With r2SCAN, we obtain for Nb$_3$V$_8$W (space group P3m1) a bare Drude plasma energy of 2.90 eV, a minimum principal-axis bare plasma energy ħω_p,min of 2.11 eV, a lowest plasmon frequency of 10.13 eV, a solar absorptivity of the opaque material of 37 %, a fraction of daylight transmitted by a 10-nm-thick film of 11 % and a width of the energy range where the principal components of Re ε differ in sign of 0.00 eV.